Calculated properties

Q: What does HSE06 on r²SCAN geometries give for an O atom (bonded to 2 In and 2 Zn; 3.09 Å from the defect) at an O vacancy (charge 0; the missing O was bonded to 2 In and 1 Ga; nearest metals Ga at 1.5 Å, In at 1.8 Å, In at 2.4 Å, Zn at 3.2 Å and Zn at 3.2 Å) in amorphous InGaZnO4 (cooled at 3 K/ps) (remark: such values missed their lab check; a learned potential made the glass)?
A: The quadrupole coupling C_Q of ¹⁷O is 2.68 MHz.

Q: What does r²SCAN with semicore states give for an O atom (bonded to 1 In and 3 Zn at 1.97 to 2.20 Å) in amorphous ternary oxide containing indium and zinc in a mole ratio of 1 to 2 (quenched structure 1, no defects) (remark: such values missed their lab check; a learned potential made the glass)?
A: The quadrupole coupling C_Q of ¹⁷O is -1.90 MHz.

Q: What does LAK on r²SCAN geometries give for an O atom (bonded to 1 Ga and 2 Zn; to 1 Ga and 3 Zn without the defect; 3.39 Å from the defect) at an O vacancy holding one H (charge -1; as H on metal; the missing O was bonded to 1 Ga and 3 Zn; nearest metals Zn at 1.5 Å, Zn at 1.6 Å, Zn at 1.8 Å, Zn at 2.0 Å and Zn at 3.3 Å) in amorphous Ga-Zn oxide (Ga:Zn = 1:2) (remark: such values missed their lab check; a learned potential made the glass; metals trap two of the electrons, and in HSE06 such forms are almost never as stable as charge +1)?
A: The quadrupole coupling C_Q of ¹⁷O is 4.60 MHz.

Q: What does HSE06 on r²SCAN geometries give for an O atom (neighbours In at 2.03 Å (which has 4 O), In at 2.14 Å (4 O), In at 2.17 Å (6 O); 2.0 Å from the defect) at an O vacancy (charge +2; the missing O was bonded to 4 In; nearest metals In at 2.2 Å, In at 2.2 Å, In at 2.7 Å, In at 3.4 Å and In at 3.7 Å) in amorphous oxide with a metal composition of In:Ga:Zn = 4:1:1 (remark: such values missed their lab check; a learned potential made the glass; includes a lasting rearrangement of the glass)?
A: The quadrupole coupling C_Q of ¹⁷O is 6.64 MHz and the field-gradient asymmetry η is 0.12.

Q: What does LAK on r²SCAN geometries give for an O atom (bonded to 1 In, 1 Ga and 2 Zn; 3.10 Å from the defect) at interstitial H (charge -1; as a hydroxyl; nearest metals Zn at 2.4 Å, Zn at 2.6 Å, Ga at 2.7 Å, In at 2.8 Å and In at 2.8 Å) in amorphous oxide with a metal composition of In:Ga:Zn = 4:2:3 (remark: such values missed their lab check; a learned potential made the glass; metals trap two of the electrons, and in HSE06 such forms are almost never as stable as charge +1)?
A: The quadrupole coupling C_Q of ¹⁷O is 2.22 MHz.

Q: What does HSE06 on r²SCAN geometries give for an O atom (bonded to 4 In; 2.92 Å from the defect) at interstitial H (charge -1; as H on metal; nearest metals Zn at 1.7 Å, In at 1.8 Å, Zn at 2.5 Å, In at 2.8 Å and Zn at 3.3 Å) in amorphous ternary oxide containing indium and zinc in a mole ratio of 1 to 1 (remark: such values missed their lab check; a learned potential made the glass; usually not the lowest form at this charge)?
A: The quadrupole coupling C_Q of ¹⁷O is 2.20 MHz.

Task: estimate the HSE06 on r²SCAN geometries result for an O atom (bonded to 2 Ga and 1 Zn; 2.97 Å from the defect) at an O vacancy holding one H (charge +1; as H on metal; the missing O was bonded to 2 Ga and 1 Zn; nearest metals Ga at 1.7 Å, Ga at 1.9 Å, Zn at 2.0 Å, In at 3.2 Å and Zn at 3.4 Å) in amorphous oxide with a metal composition of In:Ga:Zn = 1:1:2 (remark: such values missed their lab check; a learned potential made the glass).
Answer: quadrupole coupling C_Q of ¹⁷O 4.86 MHz

Q: What does LAK on r²SCAN geometries give for an O atom (bonded to 2 In and 1 Ga at 1.87 to 2.05 Å) in amorphous ternary oxide containing indium and gallium in a mole ratio of 1 to 2 (quenched structure 1, no defects) (remark: such values missed their lab check; a learned potential made the glass)?
A: The quadrupole coupling C_Q of ¹⁷O is 4.84 MHz.

Task: estimate the HSE06 on r²SCAN geometries result for an O atom (bonded to 4 In; 2.67 Å from the defect) at interstitial H (charge -1; as H on metal; nearest metals In at 1.9 Å, In at 2.1 Å, In at 2.9 Å, In at 3.2 Å and In at 3.7 Å) in amorphous oxide with a metal composition of In:Ga:Zn = 3:1:1 (remark: such values missed their lab check; a learned potential made the glass; usually not the lowest form at this charge; includes a lasting rearrangement of the glass).
Answer: quadrupole coupling C_Q of ¹⁷O -1.10 MHz

Q: What does r2SCAN give for an O atom (bonded to 2 In and 2 Ga; 3.13 Å from the defect) at interstitial H (charge -1; as H on metal; nearest metals In at 1.8 Å, In at 2.1 Å, Ga at 3.3 Å, Zn at 3.4 Å and In at 3.6 Å) in amorphous In-Ga-Zn oxide (In:Ga:Zn = 2:2:1) (remark: such values missed their lab check; a learned potential made the glass; usually not the lowest form at this charge)?
A: The quadrupole coupling C_Q of ¹⁷O is -3.10 MHz and the field-gradient asymmetry η is 0.41.

Q: What does HSE06 on r²SCAN geometries give for an O atom (bonded to 3 In at 2.09 to 2.14 Å) in amorphous ternary oxide containing indium and zinc in a mole ratio of 2 to 1 (quenched structure 1, no defects) (remark: such values missed their lab check; a learned potential made the glass)?
A: The quadrupole coupling C_Q of ¹⁷O is 4.32 MHz.

Task: estimate the HSE06 on r²SCAN geometries result for an O atom (bonded to 4 Zn; 3.13 Å from the defect) at an O vacancy (charge +2; the missing O was bonded to 2 Ga and 2 Zn; nearest metals Ga at 2.5 Å, Zn at 2.6 Å, Zn at 3.0 Å, Ga at 3.1 Å and Zn at 3.1 Å) in amorphous ternary oxide containing gallium and zinc in a mole ratio of 1 to 1 (remark: such values missed their lab check; a learned potential made the glass).
Answer: quadrupole coupling C_Q of ¹⁷O 2.01 MHz

Q: What does r2SCAN give for an O atom (bonded to 2 Ga and 1 Zn; 3.09 Å from the defect) at an O vacancy holding one H (charge +1; as H on metal; the missing O was bonded to 3 Ga; nearest metals Ga at 1.7 Å, Ga at 1.9 Å, Ga at 2.0 Å, Zn at 3.5 Å and Zn at 3.5 Å) in amorphous oxide with a metal composition of In:Ga:Zn = 1:3:2 (remark: such values missed their lab check; a learned potential made the glass)?
A: The quadrupole coupling C_Q of ¹⁷O is 6.54 MHz and the field-gradient asymmetry η is 0.10.

Task: estimate the LAK on r²SCAN geometries result for an O atom (bonded to 1 Ga and 2 Zn at 1.82 to 2.00 Å) in amorphous oxide with a metal composition of In:Ga:Zn = 5:1:3 (quenched structure 4, no defects) (remark: such values missed their lab check; a learned potential made the glass).
Answer: quadrupole coupling C_Q of ¹⁷O 4.14 MHz

Task: estimate the LAK on r²SCAN geometries result for an O atom (bonded to 2 In, 1 Ga and 1 Zn; to 1 In, 1 Ga and 1 Zn without the defect; 3.10 Å from the defect) at an O vacancy (charge 0; the missing O was bonded to 2 In and 1 Ga; nearest metals In at 1.5 Å, In at 1.6 Å, Ga at 2.9 Å, Ga at 3.1 Å and In at 3.4 Å) in amorphous In-Ga-Zn oxide (In:Ga:Zn = 3:1:2) (remark: such values missed their lab check; a learned potential made the glass; it may ionize in a larger cell; includes a lasting rearrangement of the glass).
Answer: quadrupole coupling C_Q of ¹⁷O 2.13 MHz

Q: What does LAK on r²SCAN geometries give for an O atom (bonded to 3 In at 2.01 to 2.09 Å) in amorphous ternary oxide containing indium and zinc in a mole ratio of 5 to 1 (quenched structure 1, no defects) (remark: such values missed their lab check; a learned potential made the glass)?
A: The quadrupole coupling C_Q of ¹⁷O is 5.63 MHz.

Task: estimate the LAK on r²SCAN geometries result for an O atom (bonded to 3 Ga; 2.59 Å from the defect) at interstitial H (charge -1; as H on metal; nearest metals Ga at 1.5 Å, Zn at 1.7 Å, Ga at 2.9 Å, Ga at 3.3 Å and Ga at 3.4 Å) in amorphous In-Ga-Zn oxide (In:Ga:Zn = 1:4:1) (remark: such values missed their lab check; a learned potential made the glass; usually not the lowest form at this charge).
Answer: quadrupole coupling C_Q of ¹⁷O 4.78 MHz

Q: What does HSE06 on r²SCAN geometries give for an O atom (bonded to 3 Ga; 2.98 Å from the defect) at an O vacancy (charge 0; the missing O was bonded to 4 Ga; nearest metals Ga at 1.5 Å, Ga at 1.8 Å, Ga at 2.3 Å, Ga at 2.3 Å and Ga at 3.4 Å) in non-crystalline Ga₂O₃ (remark: such values missed their lab check; a learned potential made the glass)?
A: The quadrupole coupling C_Q of ¹⁷O is 5.69 MHz.

Task: estimate the r2SCAN result for an O atom (bonded to 1 In and 2 Ga; 3.52 Å from the defect) at an O vacancy (charge 0; the missing O was bonded to 1 In, 1 Ga and 1 Zn; nearest metals Ga at 1.6 Å, Zn at 1.8 Å, In at 2.0 Å, Zn at 3.4 Å and Ga at 3.5 Å) in amorphous In-Ga-Zn oxide (In:Ga:Zn = 1:2:1) (remark: such values missed their lab check; a learned potential made the glass).
Answer: quadrupole coupling C_Q of ¹⁷O 5.22 MHz and field-gradient asymmetry η 0.75

Task: estimate the r²SCAN with semicore states result for an O atom (bonded to 3 Ga at 1.80 to 1.94 Å) in amorphous In-Ga oxide (In:Ga = 1:5) (defect-free, quenched sample 2) (remark: such values missed their lab check; a learned potential made the glass).
Answer: quadrupole coupling C_Q of ¹⁷O 5.00 MHz

Task: estimate the r2SCAN result for an O atom (bonded to 1 In and 3 Zn at 1.97 to 2.10 Å) in amorphous oxide with a metal composition of In:Ga:Zn = 1:3:6 (quenched structure 1, no defects) (remark: such values missed their lab check; a learned potential made the glass; the sign means little, as η is near 1).
Answer: quadrupole coupling C_Q of ¹⁷O -2.29 MHz and field-gradient asymmetry η 0.94

Q: What does HSE06 on r²SCAN geometries give for an O atom (bonded to 1 In and 3 Zn; 3.10 Å from the defect) at an O vacancy (charge +2; the missing O was bonded to 2 In and 2 Zn; nearest metals Zn at 1.8 Å, Zn at 2.4 Å, In at 2.6 Å, Zn at 2.6 Å and In at 2.7 Å) in amorphous ternary oxide containing indium and zinc in a mole ratio of 1 to 3 (remark: such values missed their lab check; a learned potential made the glass)?
A: The quadrupole coupling C_Q of ¹⁷O is -0.95 MHz.

Q: What does HSE06 on r²SCAN geometries give for an O atom (bonded to 1 In and 2 Zn; 2.75 Å from the defect) at interstitial H (charge -1; as H on metal; nearest metals In at 1.8 Å, Zn at 2.0 Å, In at 2.8 Å, In at 2.9 Å and Ga at 2.9 Å) in amorphous oxide with a metal composition of In:Ga:Zn = 2:1:1 (remark: such values missed their lab check; a learned potential made the glass; usually not the lowest form at this charge)?
A: The quadrupole coupling C_Q of ¹⁷O is 3.12 MHz.

Task: estimate the HSE06 on r²SCAN geometries result for an O atom (bonded to 3 In; 2.66 Å from the defect) at an O vacancy holding one H (charge -1; as H on metal; the missing O was bonded to 3 In and 1 Zn; nearest metals In at 1.7 Å, In at 2.0 Å, In at 2.3 Å, In at 3.5 Å and In at 3.9 Å) in amorphous oxide with a metal composition of In:Ga:Zn = 10:1:1 (remark: such values missed their lab check; a learned potential made the glass; it may ionize in a larger cell; metals trap two of the electrons, and in HSE06 such forms are almost never as stable as charge +1).
Answer: quadrupole coupling C_Q of ¹⁷O 5.36 MHz

Q: What does LAK on r²SCAN geometries give for an O atom (of a hydroxyl; neighbours Ga at 1.90 Å (which has 4 O), Zn at 2.06 Å (4 O), Zn at 2.24 Å (5 O); H at 1.008 Å; 1.01 Å from the defect) at interstitial H (charge -1; as a hydroxyl; nearest metals Zn at 2.3 Å, Ga at 2.5 Å, Ga at 2.5 Å, Zn at 2.6 Å and Zn at 2.8 Å) in amorphous oxide with a metal composition of In:Ga:Zn = 2:1:2 (remark: such values missed their lab check; a learned potential made the glass; metals trap two of the electrons, and in HSE06 such forms are almost never as stable as charge +1; the sign means little, as η is near 1)?
A: The quadrupole coupling C_Q of ¹⁷O is -3.99 MHz and the field-gradient asymmetry η is 1.

Task: estimate the r2SCAN result for an O atom (bonded to 3 In at 2.03 to 2.13 Å) (the 2nd highest in coupling of 3 such) in amorphous In2O3 (defect-free, quenched sample 4) (remark: such values missed their lab check; a learned potential made the glass).
Answer: quadrupole coupling C_Q of ¹⁷O 4.99 MHz and field-gradient asymmetry η 0.45

Q: What does HSE06 on r²SCAN geometries give for an O atom (bonded to 1 Ga and 2 Zn; 3.00 Å from the defect) at an O vacancy holding one H (charge +1; as H on metal; the missing O was bonded to 1 Ga and 3 Zn; nearest metals Zn at 1.5 Å, Zn at 2.1 Å, Zn at 2.1 Å, Ga at 2.4 Å and Zn at 3.4 Å) in amorphous Ga-Zn oxide (Ga:Zn = 1:5) (remark: such values missed their lab check; a learned potential made the glass; the sign means little, as η is near 1)?
A: The quadrupole coupling C_Q of ¹⁷O is -4.68 MHz.